{"formula": "Y2CoZn16", "sg": "R3m", "xc": "r²SCAN", "formation energy from the elements [eV/atom]": -0.25}